| formula | symmetry | method | result |
|---|---|---|---|
| C7H12AgNO3S | C2 | DFT-HSE06 | calculated monolayer bandgap Eg 4.61 eV |
| C5H8NO8PSr2 | P-1, triclinic | DFT-HSE06 | calculated monolayer bandgap Eg 5.88 eV |
| InSnS3 | P-31m, trigonal | DFT-HSE06 | calculated monolayer bandgap Eg 1.84 eV |
| C8H10Cd2N4O10S | P-1, triclinic | DFT-HSE06 | calculated monolayer bandgap Eg 5.00 eV |
| Li2ReCl6 | R-3, rhombohedral | DFT-HSE06 | calculated monolayer bandgap Eg 3.14 eV |
| NiAl2Se4 | R-3m | DFT-HSE06 | calculated monolayer bandgap Eg 2.22 eV |
| CaFe2Cl6 | C2/m, monoclinic | r2SCAN+U+rVV10 | calculated monolayer bandgap Eg 2.85 eV |
| PaSeBr | Pmmn | r2SCAN+rVV10 | calculated monolayer bandgap Eg 0.00 eV |
| SnF2 (tin difluoride) | C2/m, monoclinic | DFT-HSE06 | calculated monolayer bandgap Eg 5.39 eV |
| Co2MnO6 | P-1, triclinic | DFT-HSE06 | calculated monolayer bandgap Eg 2.75 eV |
| ordered HfSe1.5S1.5 | Pm, monoclinic | DFT-HSE06 | calculated monolayer bandgap Eg 1.34 eV |
| PtBr2 (platinous bromide) | P21/c, monoclinic | DFT-HSE06 | calculated monolayer bandgap Eg 2.95 eV |
| Ca2SeCl2 | R-3m | DFT-HSE06 | calculated monolayer bandgap Eg 4.41 eV |
| HgCdAsBr | Pmma | DFT-HSE06 | calculated monolayer bandgap Eg 2.35 eV |
| Pd3PtSe8 | R-3m, rhombohedral | DFT-HSE06 | calculated monolayer bandgap Eg 1.14 eV |
| InGa2PaCl8 | P2/m, monoclinic | r2SCAN+rVV10 | calculated monolayer bandgap Eg 1.24 eV; calculated monolayer bandgap with SOC 1.09 eV |